Simulation summary

an isolated pair of neutral Nb and Cs atoms, lowest electronic state found, classical scattering by the repulsive part of the potential, by centre-of-mass energy by scalar-relativistic r²SCAN (remark: not checked against measurements) => momentum-transfer cross section at 100 eV 5.80 Å², momentum-transfer cross section at 300 eV 3.62 Å², momentum-transfer cross section at 1000 eV 1.95 Å², momentum-transfer cross section at 3000 eV 1.05 Å²
an isolated pair of neutral Cl and Ba atoms, lowest electronic state found, classical scattering by the repulsive part of the potential, by centre-of-mass energy by scalar-relativistic CCSD(T) (remark: not checked against measurements) => momentum-transfer cross section at 100 eV 4.97 Å², momentum-transfer cross section at 300 eV 2.93 Å², momentum-transfer cross section at 1000 eV 1.42 Å², momentum-transfer cross section at 3000 eV 0.683 Å²
isolated system of one neutral technetium atom and one neutral cadmium atom, energy: CM frame, scattering: classical, potential: repulsive part, state: lowest found by scalar-relativistic CCSD(T) (remark: not checked against measurements; a point of its curve is missing) => momentum-transfer cross section at 100 eV 5.13 Å², momentum-transfer cross section at 300 eV 3.21 Å², momentum-transfer cross section at 1000 eV 1.84 Å², momentum-transfer cross section at 3000 eV 1.01 Å²
isolated system of one neutral chlorine atom and one neutral iodine atom, energy: CM frame, scattering: classical, potential: repulsive part, state: lowest found by scalar-relativistic ωB97M-V (remark: not checked against measurements) => momentum-transfer cross section at 100 eV 4.71 Å², momentum-transfer cross section at 300 eV 2.81 Å², momentum-transfer cross section at 1000 eV 1.40 Å², momentum-transfer cross section at 3000 eV 0.673 Å²
an isolated pair of neutral Se and Ag atoms, lowest electronic state found, classical scattering by the repulsive part of the potential, by centre-of-mass energy by scalar-relativistic Hartree-Fock (remark: not checked against measurements) => momentum-transfer cross section at 100 eV 4.56 Å², momentum-transfer cross section at 300 eV 2.95 Å², momentum-transfer cross section at 1000 eV 1.64 Å², momentum-transfer cross section at 3000 eV 0.858 Å²
isolated system of one neutral iron atom and one neutral yttrium atom, energy: CM frame, scattering: classical, potential: repulsive part, state: lowest found by scalar-relativistic r²SCAN (remark: not checked against measurements) => momentum-transfer cross section at 100 eV 3.56 Å², momentum-transfer cross section at 300 eV 2.33 Å², momentum-transfer cross section at 1000 eV 1.34 Å², momentum-transfer cross section at 3000 eV 0.688 Å²
isolated system of one neutral bromine atom and one neutral tellurium atom, energy: CM frame, scattering: classical, potential: repulsive part, state: lowest found by scalar-relativistic Hartree-Fock (remark: not checked against measurements) => momentum-transfer cross section at 100 eV 5.32 Å², momentum-transfer cross section at 300 eV 3.27 Å², momentum-transfer cross section at 1000 eV 1.80 Å², momentum-transfer cross section at 3000 eV 0.937 Å²
isolated system of one neutral barium atom and one neutral lanthanum atom, energy: CM frame, scattering: classical, potential: repulsive part, state: lowest found by scalar-relativistic MP2 (remark: not checked against measurements) => momentum-transfer cross section at 100 eV 6.85 Å², momentum-transfer cross section at 300 eV 4.16 Å²
isolated system of one neutral xenon atom and one neutral rhenium atom, energy: CM frame, scattering: classical, potential: repulsive part, state: lowest found by scalar-relativistic MP2 (remark: not checked against measurements) => momentum-transfer cross section at 100 eV 5.96 Å², momentum-transfer cross section at 300 eV 3.85 Å², momentum-transfer cross section at 1000 eV 2.19 Å², momentum-transfer cross section at 3000 eV 1.23 Å²
isolated system of one neutral magnesium atom and one neutral ruthenium atom, energy: CM frame, scattering: classical, potential: repulsive part, state: lowest found by scalar-relativistic r²SCAN (remark: not checked against measurements) => momentum-transfer cross section at 100 eV 3.53 Å², momentum-transfer cross section at 300 eV 2.09 Å², momentum-transfer cross section at 1000 eV 1.02 Å², momentum-transfer cross section at 3000 eV 0.487 Å²
isolated system of one neutral hydrogen atom and one neutral iodine atom, energy: CM frame, scattering: classical, potential: repulsive part, state: lowest found by scalar-relativistic CCSD(T) (remark: not checked against measurements) => momentum-transfer cross section at 100 eV 1.22 Å², momentum-transfer cross section at 300 eV 0.568 Å², momentum-transfer cross section at 1000 eV 0.210 Å², momentum-transfer cross section at 3000 eV 0.0681 Å²
isolated system of one neutral chlorine atom and one neutral calcium atom, energy: CM frame, scattering: classical, potential: repulsive part, state: lowest found by scalar-relativistic PBE0 (remark: not checked against measurements) => momentum-transfer cross section at 100 eV 3.51 Å², momentum-transfer cross section at 300 eV 2.01 Å², momentum-transfer cross section at 1000 eV 0.900 Å², momentum-transfer cross section at 3000 eV 0.391 Å²
isolated system of one neutral ruthenium atom and one neutral iodine atom, energy: CM frame, scattering: classical, potential: repulsive part, state: lowest found by scalar-relativistic Hartree-Fock (remark: not checked against measurements) => momentum-transfer cross section at 100 eV 5.59 Å², momentum-transfer cross section at 300 eV 3.58 Å², momentum-transfer cross section at 1000 eV 1.98 Å², momentum-transfer cross section at 3000 eV 1.07 Å²
an isolated pair of neutral Al and Ar atoms, lowest electronic state found, classical scattering by the repulsive part of the potential, by centre-of-mass energy by scalar-relativistic ωB97M-V (remark: not checked against measurements) => momentum-transfer cross section at 100 eV 3.29 Å², momentum-transfer cross section at 300 eV 1.67 Å², momentum-transfer cross section at 1000 eV 0.737 Å², momentum-transfer cross section at 3000 eV 0.305 Å²
isolated system of one neutral vanadium atom and one neutral technetium atom, energy: CM frame, scattering: classical, potential: repulsive part, state: lowest found by scalar-relativistic PBE0 (remark: not checked against measurements) => momentum-transfer cross section at 100 eV 3.49 Å², momentum-transfer cross section at 300 eV 2.31 Å², momentum-transfer cross section at 1000 eV 1.34 Å², momentum-transfer cross section at 3000 eV 0.688 Å²
isolated system of one neutral neon atom and one neutral manganese atom, energy: CM frame, scattering: classical, potential: repulsive part, state: lowest found by scalar-relativistic r²SCAN (remark: not checked against measurements) => momentum-transfer cross section at 100 eV 2.58 Å², momentum-transfer cross section at 300 eV 1.38 Å², momentum-transfer cross section at 1000 eV 0.657 Å², momentum-transfer cross section at 3000 eV 0.296 Å²
isolated system of one neutral sodium atom and one neutral yttrium atom, energy: CM frame, scattering: classical, potential: repulsive part, state: lowest found by scalar-relativistic ωB97M-V (remark: not checked against measurements) => momentum-transfer cross section at 100 eV 3.47 Å², momentum-transfer cross section at 300 eV 1.90 Å², momentum-transfer cross section at 1000 eV 0.942 Å², momentum-transfer cross section at 3000 eV 0.429 Å²
an isolated pair of neutral I and Tl atoms, lowest electronic state found, classical scattering by the repulsive part of the potential, by centre-of-mass energy by scalar-relativistic ωB97M-V (remark: not checked against measurements) => momentum-transfer cross section at 100 eV 6.10 Å², momentum-transfer cross section at 300 eV 4.01 Å², momentum-transfer cross section at 1000 eV 2.35 Å², momentum-transfer cross section at 3000 eV 1.30 Å²
isolated system of one neutral fluorine atom and one neutral lead atom, energy: CM frame, scattering: classical, potential: repulsive part, state: lowest found by scalar-relativistic ωB97M-V (remark: not checked against measurements) => momentum-transfer cross section at 100 eV 3.52 Å², momentum-transfer cross section at 300 eV 2.14 Å², momentum-transfer cross section at 1000 eV 1.10 Å², momentum-transfer cross section at 3000 eV 0.535 Å²
an isolated pair of neutral Sr and La atoms, lowest electronic state found, classical scattering by the repulsive part of the potential, by centre-of-mass energy by scalar-relativistic r²SCAN (remark: not checked against measurements) => momentum-transfer cross section at 100 eV 5.83 Å², momentum-transfer cross section at 300 eV 3.57 Å², momentum-transfer cross section at 1000 eV 1.90 Å², momentum-transfer cross section at 3000 eV 1.01 Å²
isolated system of one neutral iodine atom and one neutral xenon atom, energy: CM frame, scattering: classical, potential: repulsive part, state: lowest found by scalar-relativistic CCSD(T) (remark: not checked against measurements) => momentum-transfer cross section at 100 eV 6.63 Å², momentum-transfer cross section at 300 eV 4.04 Å²
an isolated pair of neutral H and Kr atoms, lowest electronic state found, classical scattering by the repulsive part of the potential, by centre-of-mass energy by scalar-relativistic Hartree-Fock (remark: not checked against measurements) => momentum-transfer cross section at 100 eV 1.02 Å², momentum-transfer cross section at 300 eV 0.434 Å², momentum-transfer cross section at 1000 eV 0.146 Å², momentum-transfer cross section at 3000 eV 0.0465 Å²
isolated system of one neutral titanium atom and one neutral xenon atom, energy: CM frame, scattering: classical, potential: repulsive part, state: lowest found by scalar-relativistic MP2 (remark: not checked against measurements; less sure, as one determinant describes the pair poorly) => momentum-transfer cross section at 100 eV 4.96 Å², momentum-transfer cross section at 300 eV 2.97 Å², momentum-transfer cross section at 1000 eV 1.50 Å², momentum-transfer cross section at 3000 eV 0.764 Å²
isolated system of one neutral argon atom and one neutral strontium atom, energy: CM frame, scattering: classical, potential: repulsive part, state: lowest found by scalar-relativistic ωB97M-V (remark: not checked against measurements) => momentum-transfer cross section at 100 eV 4.54 Å², momentum-transfer cross section at 300 eV 2.57 Å², momentum-transfer cross section at 1000 eV 1.21 Å², momentum-transfer cross section at 3000 eV 0.578 Å²